Simulation summary

Calculations on tetragonal LaPtGe (No. 109) with r²SCAN yield a volume of 23 Å³ per atom. With r²SCAN, we obtain for orthorhombic CoBe₃Al₂ (No. 53) a density of 3.76 g/cm³, an energy above competing phases of 39 meV/atom, a cohesive energy of 4.16 eV/atom and a states at Fermi level of 0.27 per eV per atom. With HSE06 defect energies in mass action, we obtain for hexagonal 4H-SiC with Al at a doping level of 10^18.65 cm⁻³ (growth conditions: 1700 °C, anion share 1) a log10 of the holes per cm³ of 17.53, a log10 of the compensating charge per cm³ of 13.42 and a supersaturation of -0.731 eV. Calculations on tetragonal Pt₂Cu (No. 139) with PBE yield a formation energy of -0.1 eV per atom. With r²SCAN, we obtain for hexagonal CaAcNi₄ (No. 191) a formation energy of -0.1 eV per atom. Calculations on the (100) surface of inverse perovskite Ce₃InN with PBE yield a surface energy of 1.0 J/m². Calculations on the (110) surface of cubic ThAu₄Pb (No. 216) with r²SCAN yield a surface energy of 0.8 J/m². Calculations on cubic Re₃As₇ (No. 229) with r²SCAN yield a net magnetic moment of 0.0 μB per atom.